Relaxed structures from a DFT study of Be on Ga's site next to a vacancy of As in InGaAs2 (P-4m2); In and Ga in alternate (001) planes (the real alloy is mostly random)

They can include metastable forms, forms that only their symmetry keeps from distorting, and reference structures, such as a clean host or a free molecule. Many lattices were held, and may come from another functional. Learned potentials proposed many of the starting structures, and made any amorphous part.

A supercell with the defect (107 As, 1 Be, 53 Ga and 54 In atoms, charge +2), relaxed in r2SCAN:
215
Lattice="12.459 -12.459 0 12.459 12.459 0 0 0 17.7673" pbc="T T T"
In 8.258 -8.256 0.014
In 12.463 -4.153 0.02
In 16.618 -4.143 -0.001
In 8.315 0.009 0
In 12.456 0 0.001
In 16.592 -0.005 0
In 20.719 -0.045 0.013
In 8.315 4.15 -0.001
In 12.455 4.161 0
In 16.591 4.165 0.001
In 12.463 8.312 0.016
In 4.202 0.026 0.076
In 4.201 4.134 0.075
As 8.27 -6.196 1.61
As 16.642 -6.213 1.612
As 4.183 -2.086 1.612
As 8.312 -2.065 1.612
As 12.459 -2.079 1.62
As 16.603 -2.075 1.612
As 20.729 -2.105 1.607
As 8.325 2.08 1.608
As 12.449 2.08 1.607
As 16.563 2.079 1.597
As 20.649 2.079 1.576
As 8.313 6.224 1.611
As 12.459 6.24 1.618
As 16.603 6.236 1.611
As 12.47 -6.264 1.675
As 4.136 2.081 1.695
As 12.47 10.423 1.673
Ga 22.783 -2.088 2.949
Ga 14.61 -6.297 2.998
Ga 10.324 -6.221 2.952
Ga 6.25 -2.071 2.98
Ga 10.38 -2.08 2.967
Ga 14.535 -2.098 2.971
Ga 18.66 -2.087 2.981
Ga 2.15 -2.014 2.998
Ga 6.263 2.074 2.96
Ga 10.385 2.073 2.969
Ga 14.507 2.074 2.973
Ga 18.585 2.074 2.99
Ga 6.251 6.219 2.978
Ga 10.381 6.228 2.966
Ga 14.536 6.248 2.97
Ga 18.66 6.235 2.981
Be 2.611 2.072 3.29
Ga 22.326 2.076 3.291
As 14.544 -8.439 4.235
As 2.082 0.128 4.236
As 10.4 -8.287 4.347
As 10.389 -4.163 4.319
As 14.537 -4.191 4.311
As 18.685 -4.16 4.325
As 6.227 -4.149 4.326
As 6.24 0.003 4.327
As 10.386 -0.005 4.32
As 14.528 -0.012 4.317
As 18.674 -0.004 4.328
As 22.86 -0.021 4.345
As 6.24 4.147 4.326
As 10.385 4.154 4.318
As 14.527 4.163 4.316
As 18.674 4.155 4.328
As 10.389 8.314 4.317
As 14.536 8.341 4.311
In 12.538 -8.347 5.924
In 16.596 -8.309 5.903
In 12.47 -4.162 5.927
In 16.607 -4.16 5.931
In 4.148 -4.139 5.93
In 8.306 -4.141 5.924
In 0.077 0.049 5.926
In 4.135 0.009 5.904
In 8.314 0.005 5.934
In 12.457 -0.001 5.932
In 16.592 -0.002 5.938
In 8.314 4.157 5.934
In 12.456 4.16 5.932
In 16.591 4.163 5.937
In 8.306 8.302 5.921
In 12.469 8.323 5.926
In 20.734 -0.008 5.959
In 20.732 4.169 5.961
As 12.466 -6.251 7.51
As 8.306 -6.209 7.542
As 16.61 -6.241 7.523
As 4.151 -2.059 7.523
As 8.313 -2.072 7.535
As 12.459 -2.083 7.529
As 16.604 -2.082 7.533
As 20.765 -2.09 7.539
As 4.162 2.08 7.524
As 8.314 2.081 7.535
As 12.458 2.079 7.532
As 16.602 2.081 7.533
As 20.758 2.08 7.543
As 8.313 6.235 7.533
As 12.459 6.243 7.528
As 16.604 6.242 7.533
As 12.466 10.411 7.51
As 12.464 -10.378 7.562
Ga 10.394 -6.239 8.875
Ga 14.538 -6.236 8.874
Ga 2.079 -2.076 8.874
Ga 6.23 -2.07 8.875
Ga 10.388 -2.083 8.887
Ga 14.529 -2.083 8.887
Ga 18.678 -2.082 8.885
Ga 2.101 2.073 8.89
Ga 6.237 2.073 8.88
Ga 10.386 2.073 8.888
Ga 14.528 2.073 8.889
Ga 18.671 2.074 8.89
Ga 22.835 2.074 8.894
Ga 6.23 6.217 8.874
Ga 10.387 6.23 8.885
Ga 14.529 6.229 8.886
Ga 18.678 6.23 8.886
Ga 10.393 10.387 8.874
As 10.381 -8.307 10.236
As 14.545 -8.306 10.235
As 10.389 -4.164 10.233
As 14.531 -4.163 10.233
As 18.688 -4.163 10.227
As 6.227 -4.147 10.228
As 2.086 -0.005 10.234
As 6.242 0 10.236
As 10.386 -0.006 10.239
As 14.531 -0.005 10.238
As 18.674 -0.005 10.237
As 22.839 -0.004 10.234
As 6.242 4.149 10.235
As 10.385 4.153 10.238
As 14.532 4.153 10.237
As 18.675 4.154 10.238
As 10.39 8.313 10.231
As 14.531 8.311 10.231
In 8.297 -8.298 11.828
In 12.466 -8.289 11.825
In 8.304 -4.136 11.829
In 12.461 -4.148 11.842
In 16.612 -4.145 11.829
In 4.165 0.002 11.832
In 8.314 0.002 11.849
In 12.458 0.002 11.845
In 16.599 0 11.848
In 20.756 -0.003 11.827
In 4.165 4.154 11.83
In 8.314 4.154 11.848
In 12.458 4.154 11.844
In 16.6 4.158 11.849
In 8.307 8.292 11.827
In 12.461 8.304 11.841
In 16.61 8.301 11.829
In 12.465 12.445 11.822
As 12.461 -10.382 13.421
As 8.288 -6.22 13.435
As 16.63 -6.227 13.436
As 4.172 -2.078 13.436
As 20.747 -2.082 13.433
As 4.165 2.079 13.444
As 20.752 2.079 13.436
As 12.463 -6.23 13.455
As 8.308 -2.075 13.458
As 12.458 -2.076 13.452
As 16.603 -2.08 13.453
As 8.306 2.078 13.455
As 12.459 2.078 13.452
As 16.608 2.079 13.453
As 8.308 6.231 13.457
As 12.458 6.232 13.451
As 16.604 6.238 13.453
As 12.463 10.386 13.452
Ga 10.387 -10.385 14.74
Ga 10.363 -6.197 14.77
Ga 14.561 -6.206 14.778
Ga 6.233 -2.072 14.813
Ga 10.388 -2.076 14.806
Ga 14.527 -2.081 14.806
Ga 18.678 -2.088 14.801
Ga 2.071 2.073 14.751
Ga 6.237 2.073 14.814
Ga 10.385 2.073 14.804
Ga 14.53 2.073 14.805
Ga 18.68 2.073 14.803
Ga 6.232 6.218 14.812
Ga 10.388 6.221 14.803
Ga 14.527 6.226 14.804
Ga 18.678 6.234 14.802
Ga 10.363 10.343 14.767
Ga 14.561 10.352 14.775
As 10.306 -8.321 16.122
As 14.633 -8.325 16.133
As 2.176 0.011 16.132
As 22.765 0.009 16.119
As 6.228 -4.152 16.158
As 10.389 -4.158 16.169
As 14.535 -4.161 16.169
As 18.685 -4.16 16.155
As 6.226 0.006 16.173
As 10.384 -0.002 16.159
As 14.527 -0.005 16.158
As 18.67 -0.005 16.155
As 6.226 4.143 16.173
As 10.384 4.152 16.159
As 14.526 4.153 16.158
As 18.668 4.152 16.155
As 10.389 8.305 16.165
As 14.535 8.307 16.165
In 12.469 -7.922 17.464
In 12.47 12.077 17.461
In 4.158 -4.155 17.765
In 8.301 -4.12 17.758
In 8.301 8.278 17.755
